According to SCAN, Mg₄SSe₃ [R3m] has a computed bandgap of 3.5 eV.